With r2SCAN+U+rVV10, we obtain for Tl$_{6}$CoCl$_{8}$ (R$\bar{3}$m) a mean electron effective mass of 42.00 m_e.

Calculations on V$_{3}$SCl$_{7}$ (Cm) with r2SCAN+U+rVV10 yield a mean electron effective mass of 21.00 m_e.

With r2SCAN, we obtain for LiCaGdSe$_{3}$ (C2/m) a mean electron effective mass of 0.43 m_e.

With r2SCAN+U, we obtain for Mn$_{6}$(PO$_{4}$)$_{4}$·H$_{2}$O (Cc) a mean electron effective mass of 0.50 m_e.

Calculations on C$_{11}$H$_{13}$FN$_{2}$O$_{5}$ (P$\bar{1}$) with r2SCAN+rVV10 yield a mean electron effective mass of 6.10 m_e.

Calculations on KLiCdSe$_{2}$ (P3m1) with r2SCAN+rVV10 yield a mean electron effective mass of 0.20 m_e.

Calculations on ZnFe$_{3}$(P$_{2}$O$_{7}$)$_{2}$ (P2$_{1}$/c) with r2SCAN+U yield a mean electron effective mass of 0.65 m_e.

With r2SCAN+rVV10, we obtain for Na$_{2}$Sc$_{2}$ZrSe$_{6}$ (C2/m) a mean electron effective mass of 0.68 m_e.

With r2SCAN+rVV10, we obtain for KNaMgCl$_{4}$ (P2$_{1}$/m) a mean electron effective mass of 0.44 m_e.

Calculations on Ba$_{3}$Dy$_{4}$O$_{9}$ (R32) with r2SCAN yield a mean electron effective mass of 0.80 m_e.

Calculations on KSr$_{2}$UO$_{5}$ (Immm) with r2SCAN+U yield a mean electron effective mass of 2.60 m_e.

With r2SCAN+rVV10, we obtain for C$_{18}$H$_{12}$N$_{4}$ (P$\bar{1}$) a mean electron effective mass of 2.10 m_e.